Simulation summary

crystal & space group & theory & formation energy [eV/atom] \\
\hline
AuCo$_{2}$Cu$_{2}$CaGe$_{2}$O$_{12}$ & Pnnn, #48 & DFT-HSE06 & -1.23 \\